Calculated properties

When PdZnPb8 intermetallic [No. 21] (under biaxial strain of +1.6% in the (010) plane) is calculated with GGA-PBEsol, the strain energy Es is 2.517 meV per atom and the average in-plane stress (tensile positive) is 0.808 GPa. We ran r²SCAN on Co [No. 225] and found that its net magnetic moment μ is 1.85 Bohr magnetons per atom. Measurements on it find a saturation moment per atom of 1.7 μB (fcc, bulk phase value). We ran PBE+U on HfTiO2S2 [Cmmm] (at 16 GPa) and found that its computed electronic band gap is 0.00 eV. When the zirconium niobium silicide ZrNbSi2 [No. 47] is calculated with GGA-PBE, the density of states N(E) averaged over approximately EF ± 0.2 eV is 0.577 states/eV per atom and the average band velocity magnitude at EF is 5.140 10⁵ m/s. We ran PET-OMat-S+D3(BJ) (machine-learned potential) on the hafnium zirconium selenide HfZr3Se8 [No. 164] (+1.6% biaxial strain parallel to (0001), zero out-of-plane strain) and found that its wavenumber of the lowest-lying optical phonon at the Brillouin zone centre (negative if imaginary) is 61.13 cm-1. When TaCrC2 [P4/mmm] is calculated with PET-OMat-S (machine-learned potential), the compression modulus is 244 GPa. We ran SevenNet-l3i5 (machine-learned potential) on NbVN2 [Pmm2] (+1.6% biaxial strain in the (001) plane) and found that its wavenumber of the lowest-lying optical phonon at the Brillouin zone centre (negative if imaginary) is -101.5 cm-1. When a two-dimensional crystal of tungsten oxide WO2 is calculated with GGA-PBE (remark: without LO-TO splitting), the highest Γ-point phonon frequency is 695 cm-1. We ran r2SCAN+rVV10 on ScHfRu2 [P4/mmm] (remark: doubtful: it includes the strain energy of another functional's geometry) and found that its formation enthalpy is -0.77 eV atom⁻¹. When the yttrium scandium indium nitride Y2ScInN4 [No. 160] is calculated with PET-OMat-S (machine-learned potential), the compression modulus is 162 GPa. When the lead hafnium tin oxide Pb2HfSnO6 [No. 107] (fixed Pb2HfTiO6 cell) is calculated with GGA-PBEsol (remark: without LO-TO splitting), the highest Γ-point phonon frequency is 875 cm-1. We ran RPBE on BaSiO3 [No. 38] (under biaxial strain of +2% in the (001) plane) and found that its strain energy Es is 6.972 meV per atom and its average in-plane stress (tensile positive) is 3.815 GPa. When FeCoNi2 intermetallic [No. 160] (under an applied pressure of 6 GPa) is calculated with PET-OMat-S (machine-learned potential), the mean atomic volume is 10.9 Å³ per atom. When the copper chloride CuCl2 [No. 123] is calculated with r2SCAN+D3(BJ), the average band velocity magnitude at EF is 4.727 10⁵ m/s. We ran GGA-PBEsol on Ge3Si [No. 187] (ε_[0001] = +1%, uniaxial) and found that its average lateral strain is -0.147 %. We ran MACE-MPA-0 (machine-learned potential) on Si4CSn3 [No. 6] and found that its mean atomic volume is 22.3 Å³ per atom.